Calculated properties

| formula | space group | case | theory | remark | result |
|---|---|---|---|---|---|
| β-Si3N4(0001) with NH2 and NH coverages of 6.0 and 6.0 nm⁻² | - | etch step (*N)2(*NH)Si(OCH3) + HF(g) + H2O(g) → (*N)2SiF(OCH3)···*NH2 + H2O(g) (HF adding across the Si-N back bond (to *NH), with H2O as the proton's relay), 1.50 nm² supercell | RPBE//r2SCAN+rVV10 | not checked against measurements | energy of co-adsorption of both molecules prior to reaction (exothermic negative) -0.65 eV |
| hexagonal Co (cobalt) | #194 | shear plane (10-10), shear direction [0001], remaining stresses zero | RPBE | - | Cauchy shear stress at 1.4% shear strain 1.27 GPa; Cauchy shear stress at 3.5% shear strain 3.11 GPa; Cauchy shear stress at 5.2% shear strain 4.51 GPa; Cauchy shear stress at 6.1% shear strain 5.10 GPa; Cauchy shear stress at 7% shear strain 5.58 GPa; Cauchy shear stress at 8.8% shear strain 5.80 GPa |
| TiN(100) (clean surface) | - | Si atom (bonded to C and 3 Cl, and to N of the surface) of intact adsorbed SiMeCl3, coverage = 0.86/nm2 | r2SCAN ΔSCF on r2SCAN+rVV10 geometries | not checked against measurements; at best metastable, as a reacted form is lower | core-level Si 2p3/2 binding-energy shift (relative to Si bonded to C and 3 Cl in gaseous SiMeCl3, after adding the adsorbate-free surface's work function) -4.01 eV; initial-state part of the Si 2p3/2 shift (relative to Si bonded to C and 3 Cl in gaseous SiMeCl3, after adding the adsorbate-free surface's work function) -1.06 eV; final-state (screening) part of the Si 2p3/2 shift (relative to Si bonded to C and 3 Cl in gaseous SiMeCl3, after adding the adsorbate-free surface's work function) -2.95 eV |
| F at the Σ7(321)[-111] symmetric tilt GB in fcc Cu | - | substitutional at Cu site, 4.18 solute atoms/nm² | LAK + Landauer transport | the same calculation in r2SCAN missed its lab check on pure metals' clean boundaries; may not be converged | excess specific resistance relative to the clean boundary 0.47 fΩ m²; RA product 0.632 fΩ m²; average probability of electron reflection 41.9 %; areal Landauer conductance 0.6628 ×10¹⁵ S/m² |
| F-43m ZnSe with [Cl_Se] = 1.4×10²¹ cm⁻³ (6.25% of Se sites) | - | neutral dopants on a regular lattice, r2SCAN cell of the dopant-free crystal, SOC off | TASK on r2SCAN geometries | not checked against measurements | calculated energy gap of the pure host crystal 2.808 eV |
| wet-etch reaction in which aqueous HF2⁻ breaks the Si-Si bond of silicon modeled as a SiH2(SiH3)-SiH3 cluster | - | 2 added explicit waters, c(etchant) = 1 mol/L, along the associative path | ωB97M-V/SMD//B3LYP-D4 | this method missed its lab check; in ωB97M-V/SMD it lies below a neighboring minimum, so is no barrier from that side | relative Gibbs energy of TS2 (Si-Si cleavage, 25 °C, separated reactants = 0) 92.8 kJ mol⁻¹ |
| HfZrO4 | Pc | Si on Hf's site, net spin 0 μB at charge 0 and 1 μB at charge -1, in a metastable form at charge -1 | HSE06 | it has rearranged away from the named sites; such energies were too low in their lab check | optical ionization energy (vertical) for electron detrapping from charge -1 1.43 eV |
| non-crystalline TeO2 | - | reaction Te-O + HF → Te-F + H-O of one molecule with one Te-O bond, attack on Te bonded to 4 O, cleaving one typical 1.99 Å bond to O that bridges 2 Te at 126° | r2SCAN+rVV10 | a learned potential made the glass; other bonds change too; the molecule splits at another bond first; the attacked bond doesn't fully break | ZPE correction to ΔE_rxn (relative to the separated gas molecule and glass) 0.09 eV |
| amorphous In-Ga-Zn oxide (In:Ga:Zn = 1:3:6) | - | O atom (bonded to 2 Ga and 1 Zn; 2.61 Å from the defect) at an O vacancy (charge +2; the missing O was bonded to 2 Ga and 1 Zn; nearest metals Ga at 2.0 Å, Zn at 2.5 Å, Zn at 3.1 Å, Ga at 3.2 Å and Zn at 3.4 Å) | HSE06 on r2SCAN geometries | such values missed their lab check; a learned potential made the glass; includes a lasting rearrangement of the glass | ¹⁷O C_Q 5.18 MHz |
| transition state of the gas-phase silylation Co(Me-amd)2 + Si2H6 → Co(Me-amd)(SiH3) + SiH3N(C(CH3)(NCH3))(CH3) | - | quartet path; Me-amd: N,N'-dimethylacetamidinate | ωB97X-D3(BJ) | - | forming Si–N bond length 1.85 angstrom; Mayer bond order (MBO) of the Si–N bond being formed 0.77 |
| H loss from SiH3N(CH3)2* to give SiH2N(CH3)2* and H* on the Si-terminated (110) facet of Mo3Si already carrying 5.9 I adatoms per nm² | - | 1.35 nm² surface supercell | optB88-vdW//rev-vdW-DF2 | the same calculation in rev-vdW-DF2 missed its lab check on clean surfaces' barriers; the layer rearranges into a higher form than its reference, and a lower one may exist; getting through the layer probably has a higher barrier; it binds differently on the clean surface | transition-state energy relative to that on the clean surface, both referenced to the gas phase 2.68 eV |
| (101)-oriented alpha-cristobalite SiO2 with a silanol number of 4.9 OH/nm2 (all single silanols) | - | reaction Y-O-H* + ZrCl4 → Y-O-ZrCl3* + HCl (next cycle's ligand exchange; following O-H* + YCp3 → O-Y(C5H5)2* + CpH and then O-Y(C5H5)2* + H2O → O-Y(C5H5)(OH)* + CpH and then O-Y(C5H5)(OH)* + H2O → O-Y(OH)2* + CpH; the grafted Y is bonded to three O and one OH of the surface), 1.63 nm² surface cell | HSE06-D3(BJ)//r2SCAN+rVV10 | not checked against measurements; a surface group had already gained or lost an atom, unlike in the equation; includes a rearrangement of the surface; the starting fragment isn't quite the equation's | reactant adsorption energy (negative if bound) -2.61 eV |
| gas-phase formation of InH(CH3)2 and GeH3CH3 from In(CH3)3 and GeH4 via ligand exchange | - | - | PW6B95-D3(BJ)//ωB97X-D3(BJ) | not checked against measurements | activation enthalpy at 298 K relative to the separated reactants on the singlet surface 137.2 kJ mol⁻¹ |
| amorphous In-Ga oxide (In:Ga = 1:5) | - | H atom (neighbours Ga at 1.71 Å (which has 4 O), Ga at 1.76 Å (4 O); nearest O at 2.31 and 2.44 Å) at interstitial H (charge -1; as H on metal; nearest metals Ga at 1.7 Å, Ga at 1.8 Å, Ga at 2.7 Å, Ga at 3.2 Å and Ga at 3.2 Å) | HSE06 on r2SCAN geometries | such values missed their lab check, which had only other elements; a learned potential made the glass; usually not the lowest form at this charge | nuclear quadrupole coupling constant C_Q of ²H -0.044 MHz; asymmetry parameter η of the electric field gradient tensor 0.80 |
| aqueous Ge-O scission with HF2⁻ as the etching species (Ge(OH)3-OGe(OH)3 cluster for GeO2) | - | 2 added explicit waters, c(etchant) = 1 mol/L, along the associative path | LC-ωPBE-D3(BJ)/SMD//B3LYP-D4 | this method missed its lab check; the change with temperature is unreliable | log10 of the per-bond transition state theory rate in s⁻¹ at 80 °C in 1 M etchant 8.1 |
| the aqueous cleavage of the Si-O bond of Si(CH3)3-OSiH3 (a cluster model of a low-k organosilicate) by H3PO4 with H3O⁺ | - | 3 further explicit waters, etchant at 1 mol/L, its parts already together, direct path with no adduct | r2SCAN-D4/SMD//B3LYP-D4 | this method missed its lab check; the change with temperature is unreliable | decadic logarithm of the Eyring–Polanyi rate per bond in s⁻¹ at 80 °C with the pre-formed etchant complex at 1 mol dm⁻³ -3.7; decadic logarithm of the Eyring–Polanyi rate per bond in s⁻¹ at 160 °C with the pre-formed etchant complex at 1 mol dm⁻³ -2.4 |
| a-GaZnO (Ga:Zn = 1:1) | - | O atom (bonded to 2 Ga and 1 Zn; 2.85 Å from the defect) at interstitial H (charge -1; as a hydroxyl; nearest metals Zn at 2.3 Å, Zn at 2.5 Å, Zn at 2.6 Å, Zn at 2.6 Å and Ga at 2.8 Å) | r²SCAN | not checked against measurements; a learned potential made the glass; metals trap two of the electrons; without the cell's charged background, about 0.2 eV higher per unit of positive charge; with the core hole its sign may differ | initial-state O 1s binding energy relative to the average for oxygen in the defect-free film -0.16 eV; initial-state O 1s core-level shift (CLS) from the same atom's binding energy in the pristine structure -0.18 eV |
| tetragonal (P42/nmc) ZrO2 with Y on 3.12% of the cation sites and V on 3.12% of the cation sites | - | stress-free, one quasi-random Zr30YVO64 cell | LDA | the same calculation in r2SCAN+rVV10 missed its lab check | ΔE vs. Pca2_1 -22.1 meV per formula unit |
| SiO2 etching by aqueous HF2⁻ plus NH4⁺ (cluster Si(OSiH3)(OH)F-OSiH3, Si-O bond broken) | - | 3 extra explicit H2O, [preassociated etchant] = 1 M, associative alternative to the lowest-energy path found | LC-ωPBE-D3(BJ)/SMD//B3LYP-D4 | this method missed its lab check | Δ‡G at 25 °C (greatest increase from the reactants or any preceding local minimum) 54.8 kJ mol⁻¹ |
| reactant complex of the gas-phase abstraction Al(CH3CH(CH3)O)(CH3)2 + NH2 → Al(CH3CH(CH3)O)(CH2)(CH3) + NH3 | - | spin multiplicity 2 | ωB97X-D3(BJ) | - | C–H distance (bond broken in the reaction) 1.09 angstrom; C–H Mayer BO (bond cleaved in the reaction) 0.95; N-H bond distance (bond that forms during the reaction) 3.24 angstrom; Mayer bond order (MBO) of the N–H bond created during the reaction 0.00 |
| aqueous In-N scission with OH⁻ as the etching species (In(OH)2(H2O)-NHIn(OH)2(H2O) cluster for InN) | - | explicit solvation by 3 extra waters, 1 molar etchant, hydrolytic mechanism | ωB97M-V/SMD//B3LYP-D4 | this method missed its lab check; the metal has fewer neighbors than in many solids, so may react far more easily than its film; the metal may hold too few waters; ωB97M-V's barriers on metals are below measured ones; forms with a further bridge, which can be much lower, were left out | log10 of the per-bond transition state theory rate in s⁻¹ at 25 °C in 1 M etchant 2.1 |
| vacuum-separated Hf0.5Zr0.5O2 (-111) slab containing 6 cation layers and constructed from the monoclinic structure (space group P21/c) | - | Hf and Zr in alternate planes, 2×1 cell, bare, doped with 1 Si for Hf per 88 Å² cell, dopants in the outermost cation layer | r2SCAN+rVV10 | not checked against measurements | mean CN_eff(Si) 4.0; mean silicon bond length ⟨d⟩ 1.640 angstrom; mean Bader charge qB of silicon 3.20 e; mean change in the vectors of bonds distant from the dopant sites 0.01 angstrom |
| an extra Ti atom in amorphous SiOₓ with x = 1.5 | - | charge +2, mean over cells' lowest sites | r²SCAN | the glass is a bond-switching model | M_tot 2 μ_B |
| aqueous Si-N scission with OH⁻ as the etching species (SiF3-NHCH3 cluster for SiCN) | - | 3 added explicit waters, c(etchant) = 1 mol/L, along the associative path | DLPNO-CCSD(T)/CBS//B3LYP-D4 plus ωB97M-V/SMD solvation | this method missed its lab check; the change with temperature is unreliable; ωB97M-V's Si-N barriers are far below those from measured etch rates | log10 of the per-bond transition state theory rate in s⁻¹ at 80 °C in 1 M etchant 5.2 |
| antipolar orthorhombic (Pbca) ZrO2 with uncompensated vacancies on 3.12% of the O sites | - | clamped to the polar phase's (111) plane at 0% biaxial strain, in its own lowest orientation, Zr32O62 cell | PBEsol | not checked against measurements | shortest pseudocubic lattice parameter 5.033 angstrom; intermediate pseudocubic lattice parameter 5.051 angstrom; long-axis lattice parameter of the pseudocubic cell 5.251 angstrom |
| clean monoclinic ZrO2(-111) | - | ordered monolayer of the thiol C12H23F3S (R-SH → RS* + H*, R = 12,12,12-trifluorododecyl, H* on a surface anion), Γ = 4.51 molecules nm⁻², 2/cell | r2SCAN+rVV10 on rev-vdW-DF2 geometries | this kind of calculation missed its lab check; such changes were mostly too negative; protons moved, so the layer isn't quite the equation's product | work function shift ΔΦ on coating (vacuum-level step, excluding band bending) 0.92 eV |
| Nb diffusion along the Σ7 (21-30)[0001] symmetric tilt grain boundary in hcp Ru | - | - | PBEsol | the same calculation in r2SCAN missed its lab check | migration barrier of the Nb_Ru–V_Ru complex in the [0001] direction 2.53 eV; migration barrier of the Nb_Ru–V_Ru complex in the [4-510] direction 3.12 eV |
| cubic GaAl3P4 | #215 | Au in an interstitial position (Au_i), ordered alloy | r2SCAN with HSE06 band edges | a lower state may be missing; spin-orbit coupling matters here, and is left out; less sure for a partly filled d or f shell; a charge may not be stable | E(+/0) - E_VBM 1.63 eV; E_CBM - E(+/0) 0.68 eV; E(0/-) - E_VBM 1.72 eV; E_CBM - E(0/-) 0.59 eV |
| a 2-atom Ti cluster on monolayer 1T-PtSe2 | - | lowest form found, including any reaction with the surface | r2SCAN+rVV10 | this method missed its lab check; an atom lies within the surface; it reacts with the surface, and a lower structure may well be missing | average adatom–adatom binding energy per atom of the cluster, isolated-adatom reference (positive = attractive) 0.05 eV; formation energy per atom relative to the bulk metal -0.79 eV; average energy per atom needed to remove all atoms of the cluster from the surface to vacuum as free atoms 5.66 eV |
| antipolar Pbca phase of HfO2 with Sc and Mo substituted on 12.5% and 6.25% of the cation sites, respectively | - | cell and ions relaxed to zero stress, single Hf26Sc4Mo2O64 SQS cell | HSE06 on r2SCAN+rVV10 geometries | not checked against measurements | highest occupied electronic level measured from that of the polar Pca2_1 structure, with energies lined up at the anions -0.10 eV; conduction band minimum relative to that of the polar Pca21 phase (aligned at the anions) -0.10 eV |
| bare MgO(100) | - | ordered monolayer of the thiol C6H6S (R-SH → RS* + H*, R = phenyl, H* on a surface anion) | optB88-vdW on rev-vdW-DF2 geometries | not checked against measurements; a small difference, which magnifies errors; at one density or more, protons moved, so the layer isn't quite the equation's product | reaction energy per additional molecule as coverage goes from 3.25 to 3.79 nm⁻² (negative if favourable) -1.0 eV; reaction energy per additional molecule as coverage goes from 3.79 to 4.55 nm⁻² (negative if favourable) -1.1 eV |
| zircon-type hafnium silicate | - | B incorporated on the Si sublattice next to P incorporated on the Si sublattice (B_Si–P_Si), defect charge -1, electron spin 1/2, point symmetry ~C1 | DD-PBE0 on HSE06 geometries | this charge is never the stable one | total boron spin population 0.00 electrons; total hafnium spin population 0.04 electrons; total oxygen spin population 0.47 electrons; total phosphorus spin population 0.48 electrons; total silicon spin population 0.01 electrons |